Task: estimate the r²SCAN result for an O atom (bonded to 1 In and 2 Zn; 3.77 Å from the defect) at an O vacancy (charge 0; the missing O was bonded to 1 In and 2 Ga; nearest metals Ga at 1.5 Å, Ga at 1.7 Å, In at 2.4 Å, In at 3.2 Å and Ga at 3.6 Å) in InGaZnO4 (amorphous, quench rate = 3 K/ps) (remark: not checked against measurements; a learned potential made the glass; with the core hole its sign may differ).
Answer: O 1s BE shift (initial state only) vs. mean O BE of the defect-free film -0.45 eV and initial-state contribution to the O 1s binding energy shift, referenced to the same atom with no defect present -0.18 eV

Q: What does r²SCAN give for an O atom (bonded to 2 Ga and 1 Zn; 2.86 Å from the defect) at interstitial H (charge -1; as a hydroxyl; nearest metals Zn at 2.2 Å, Ga at 2.3 Å, Zn at 2.5 Å, Zn at 2.6 Å and Zn at 2.7 Å) in amorphous oxide of Ga and Zn in the atomic ratio 1:5 (remark: not checked against measurements; a learned potential made the glass; metals trap two of the electrons, and in HSE06 such forms are almost never as stable as charge +1; includes a lasting rearrangement of the glass; without the cell's charged background, about 0.2 eV higher per unit of positive charge; with the core hole its sign may differ)?
A: The O 1s BE shift (initial state only) vs. mean O BE of the defect-free film is -0.02 eV and the initial-state contribution to the O 1s binding energy shift, referenced to the same atom with no defect present is -0.04 eV.

Task: estimate the r²SCAN result for an O atom (bonded to 2 In and 2 Zn; 3.70 Å from the defect) at interstitial H (charge -1; as a hydroxyl; nearest metals Ga at 2.5 Å, Ga at 2.6 Å, Zn at 2.7 Å, Zn at 2.7 Å and Zn at 3.0 Å) in amorphous In-Ga-Zn oxide (In:Ga:Zn = 2:1:2) (remark: not checked against measurements; a learned potential made the glass; it may ionize in a larger cell; metals trap two of the electrons, and in HSE06 such forms are almost never as stable as charge +1; includes a lasting rearrangement of the glass; without the cell's charged background, about 0.2 eV higher per unit of positive charge; with the core hole its sign may differ).
Answer: O 1s BE shift (initial state only) vs. mean O BE of the defect-free film 0.07 eV and initial-state contribution to the O 1s binding energy shift, referenced to the same atom with no defect present -0.08 eV

Q: What does r²SCAN give for an O atom (bonded to 4 In; 3.82 Å from the defect) at an O vacancy holding one H (charge +1; as H on metal; the missing O was bonded to 3 In; nearest metals In at 1.9 Å, In at 2.2 Å, In at 2.8 Å, In at 3.3 Å and In at 3.6 Å) in amorphous In-Ga-Zn oxide (In:Ga:Zn = 10:1:1) (remark: not checked against measurements; a learned potential made the glass; without the cell's charged background, about 0.2 eV higher per unit of positive charge; with the core hole its sign may differ)?
A: The O 1s BE shift (initial state only) vs. mean O BE of the defect-free film is -0.13 eV and the initial-state contribution to the O 1s binding energy shift, referenced to the same atom with no defect present is 0.09 eV.

Task: estimate the r²SCAN result for an O atom (bonded to 3 In; 3.08 Å from the defect) at an O vacancy (charge +2; the missing O was bonded to 3 In; nearest metals In at 2.1 Å, In at 2.2 Å, In at 2.3 Å, In at 3.2 Å and In at 3.3 Å) in amorphous multicomponent oxide with In, Ga and Zn cations in a mole ratio of 3:1:1 (remark: not checked against measurements; a learned potential made the glass; without the cell's charged background, about 0.2 eV higher per unit of positive charge; with the core hole its sign may differ).
Answer: O 1s BE shift (initial state only) vs. mean O BE of the defect-free film -0.01 eV and initial-state contribution to the O 1s binding energy shift, referenced to the same atom with no defect present 0.38 eV

Q: What does PBEsol on HSE06 geometries give for the model's only O atom bonded to two In, one Al and one Zn in the amorphous InGaZnO4 in a stack of amorphous Al2O3 on an amorphous InGaZnO4 substrate (remark: atoms' shifts narrowly missed their lab check; one small model of the interface)?
A: The initial-state O 1s core-level shift relative to the mean line inside amorphous InGaZnO4 is -0.43 eV.

Q: What does r²SCAN give for an O atom (bonded to 2 In and 2 Zn; 2.88 Å from the defect) at an O vacancy holding one H (charge -1; as H on metal; the missing O was bonded to 1 Ga and 2 Zn; nearest metals In at 1.6 Å, In at 1.8 Å, Zn at 1.9 Å, Zn at 3.5 Å and In at 3.6 Å) in amorphous multicomponent oxide with In, Ga and Zn cations in a mole ratio of 5:1:3 (remark: not checked against measurements; a learned potential made the glass; it may ionize in a larger cell; metals trap two of the electrons, and in HSE06 such forms are almost never as stable as charge +1; without the cell's charged background, about 0.2 eV higher per unit of positive charge; with the core hole its sign may differ)?
A: The O 1s BE shift (initial state only) vs. mean O BE of the defect-free film is 0.30 eV and the initial-state contribution to the O 1s binding energy shift, referenced to the same atom with no defect present is 0.05 eV.

Task: estimate the r²SCAN result for an O atom (bonded to 1 In, 1 Ga and 1 Zn; 3.91 Å from the defect) at interstitial H (charge -1; as H on metal; nearest metals In at 1.8 Å, Zn at 1.8 Å, In at 2.8 Å, Zn at 2.8 Å and Zn at 3.0 Å) in amorphous multicomponent oxide with In, Ga and Zn cations in a mole ratio of 3:1:2 (remark: not checked against measurements; a learned potential made the glass; usually not the lowest form at this charge; includes a lasting rearrangement of the glass; without the cell's charged background, about 0.2 eV higher per unit of positive charge; with the core hole its sign may differ).
Answer: O 1s BE shift (initial state only) vs. mean O BE of the defect-free film -0.16 eV and initial-state contribution to the O 1s binding energy shift, referenced to the same atom with no defect present 0.08 eV

Q: What does r²SCAN give for an O atom (bonded to 3 Ga; 3.17 Å from the defect) at interstitial H (charge +1; as a hydroxyl; nearest metals Ga at 2.4 Å, Ga at 2.6 Å, Ga at 2.6 Å, Ga at 3.1 Å and Ga at 3.4 Å) in Ga2O3 with an amorphous structure (remark: not checked against measurements; a learned potential made the glass; includes a lasting rearrangement of the glass; without the cell's charged background, about 0.2 eV higher per unit of positive charge; with the core hole its sign may differ)?
A: The O 1s BE shift (initial state only) vs. mean O BE of the defect-free film is 0.24 eV and the initial-state contribution to the O 1s binding energy shift, referenced to the same atom with no defect present is 0.00 eV.

Task: estimate the r²SCAN result for an O atom (bonded to 2 Ga and 1 Zn; to 1 In and 2 Ga without the defect; 3.66 Å from the defect) at interstitial H (charge -1; as a hydroxyl; nearest metals Zn at 2.4 Å, Zn at 2.4 Å, In at 2.6 Å, Zn at 2.7 Å and Zn at 2.7 Å) in amorphous In-Ga-Zn oxide (In:Ga:Zn = 1:3:6) (remark: not checked against measurements; a learned potential made the glass; metals trap two of the electrons, and in HSE06 such forms are almost never as stable as charge +1; without the cell's charged background, about 0.2 eV higher per unit of positive charge; with the core hole its sign may differ).
Answer: O 1s BE shift (initial state only) vs. mean O BE of the defect-free film 0.29 eV and initial-state contribution to the O 1s binding energy shift, referenced to the same atom with no defect present -0.53 eV

Task: estimate the r²SCAN result for an O atom (bonded to 3 In and 1 Zn; 2.43 Å from the defect) at an O vacancy holding one H (charge +1; as H on metal; the missing O was bonded to 3 In and 1 Zn; nearest metals In at 2.0 Å, In at 2.3 Å, In at 2.5 Å, Zn at 2.6 Å and Zn at 2.6 Å) in amorphous oxide of In and Zn in the atomic ratio 1:1 (remark: not checked against measurements; a learned potential made the glass; without the cell's charged background, about 0.2 eV higher per unit of positive charge; with the core hole its sign may differ).
Answer: O 1s BE shift (initial state only) vs. mean O BE of the defect-free film 0.27 eV and initial-state contribution to the O 1s binding energy shift, referenced to the same atom with no defect present 0.17 eV

Q: What does r²SCAN give for an O atom (bonded to 1 In, 1 Ga and 1 Zn; 3.00 Å from the defect) at an O vacancy (charge 0; the missing O was bonded to 2 In and 1 Ga; nearest metals Ga at 1.6 Å, In at 1.7 Å, In at 2.2 Å, Zn at 2.7 Å and Ga at 2.7 Å) in amorphous multicomponent oxide with In, Ga and Zn cations in a mole ratio of 1:3:2 (remark: not checked against measurements; a learned potential made the glass; with the core hole its sign may differ)?
A: The O 1s BE shift (initial state only) vs. mean O BE of the defect-free film is -0.30 eV and the initial-state contribution to the O 1s binding energy shift, referenced to the same atom with no defect present is -0.23 eV.